substitutional P at the Ta site 4.2 Å below the Si-terminated TaSi2(10-12) surface, phosphorus relaxes away from the ideal site by RPBE on rescaled rev-vdW-DF2 geometries (remark: the same calculation in rev-vdW-DF2 missed its lab check on pure metals; metastable, as a structure with a displaced host atom lies lower) -> substitutional incorporation energy (P source: gaseous PH3 minus 3/2 H2, Ta sink: crystalline Ta) 3.95 eV
Br substituting for one Rh atom at a depth of 2.2 Å in Rh(111) by r2SCAN+rVV10 on rescaled rev-vdW-DF2 geometries (remark: the same calculation in rev-vdW-DF2 missed its lab check on pure metals; the slab may have a lower magnetic state) -> substitution energy of Br for Rh (Br referenced to gas-phase HBr minus ½ H2, Rh to solid Rh) 3.26 eV, segregation energy relative to the equivalent site 4.3 Å below the surface (negative if this site is favored) -0.18 eV
B in place of one Co atom 1.9 Å below the Co/Si-terminated CoSi2(110) surface by BEEF-vdW on rescaled rev-vdW-DF2 geometries (remark: the same calculation in rev-vdW-DF2 missed its lab check on pure metals) -> E_sub (B from BH3(g) − 3/2 H2(g), Co to FM bulk Co) 0.43 eV, segregation energy relative to the equivalent site 3.8 Å below the surface (negative if this site is favored) -0.27 eV
As in place of one Mo atom 4.6 Å below the Mo(100) surface by BEEF-vdW on rescaled rev-vdW-DF2 geometries (remark: the same calculation in rev-vdW-DF2 missed its lab check on pure metals) -> substitutional incorporation energy (As source: gaseous AsH3 minus 3/2 H2, Mo sink: crystalline Mo) 0.08 eV
S substituting for one Ru atom at a depth of 0.7 Å in Ru(10-10), sulfur relaxes away from the ideal site by RPBE on rescaled rev-vdW-DF2 geometries (remark: the same calculation in rev-vdW-DF2 missed its lab check on pure metals) -> S-for-Ru substitutional energy with μ(S) = E(H2S, gas) − E(H2, gas) and μ(Ru) = E(solid Ru) per atom -0.74 eV, segregation energy relative to the equivalent site 4.6 Å below the surface (negative if this site is favored) -3.15 eV
Hf substituting for one Ir atom at a depth of 2.2 Å in Ir(111) by rev-vdW-DF2 (remark: this method missed its lab check on pure metals) -> E_f(Hf_Ir) with respect to solid Hf and Ir -3.14 eV, segregation energy relative to the equivalent site 4.4 Å below the surface (negative if this site is favored) -0.66 eV
Mo substituting for one Al atom at a depth of 2.3 Å in Al-terminated θ-CuAl2(001) by rev-vdW-DF2 (remark: this method missed its lab check on pure metals) -> E_f(Mo_Al) with respect to solid Mo and Al 0.95 eV, segregation energy relative to the equivalent site 4.7 Å below the surface (negative if this site is favored) 0.23 eV
Hf_Mo in MoSi2(10-11) (hexagonal, Si termination, site depth 1.7 Å) by r2SCAN+rVV10 on rescaled rev-vdW-DF2 geometries (remark: the same calculation in rev-vdW-DF2 missed its lab check on pure metals) -> E_f(Hf_Mo) with respect to solid Hf and Mo -0.36 eV, segregation energy relative to the equivalent site 4.6 Å below the surface (negative if this site is favored) -0.64 eV
Sn in place of one Al atom 4.0 Å below the Al-terminated Al3Ta(110) surface by BEEF-vdW on rescaled rev-vdW-DF2 geometries (remark: the same calculation in rev-vdW-DF2 missed its lab check on pure metals) -> formation energy of substitutional Sn on the Al site (relative to bulk solid α-Sn and Al) 1.53 eV
S in place of one Pd atom in the top plane of the Pd(100) surface, S relaxes off the site by r2SCAN+rVV10 on rescaled rev-vdW-DF2 geometries (remark: the same calculation in rev-vdW-DF2 missed its lab check on pure metals) -> S-for-Pd substitutional energy with μ(S) = E(H2S, gas) − E(H2, gas) and μ(Pd) = E(solid Pd) per atom -1.58 eV, segregation energy relative to the equivalent site 3.9 Å below the surface (negative if this site is favored) -1.55 eV
Si/Ti-terminated C54-TiSi2(131) with one Ti atom at 2.8 Å depth replaced by B, boron atom shifts off its nominal site on relaxing, crystal axes a < b < c by BEEF-vdW on rescaled rev-vdW-DF2 geometries (remark: the same calculation in rev-vdW-DF2 missed its lab check on pure metals; a host atom moved far off its site; metastable, as the impurity lies lower away from the site) -> substitutional incorporation energy (B source: gaseous BH3 minus 3/2 H2, Ti sink: crystalline Ti) 3.19 eV
one Cu atom filling a single Si vacancy in the top atomic layer of the Si-terminated (011) facet of IrSi, indices refer to a cell with b < a < c by RPBE on rescaled rev-vdW-DF2 geometries (remark: the same calculation in rev-vdW-DF2 missed its lab check on pure metals) -> E_f(Cu_Si) with respect to solid Cu and Si 1.78 eV, segregation energy relative to the equivalent site 4.5 Å below the surface (negative if this site is favored) -0.78 eV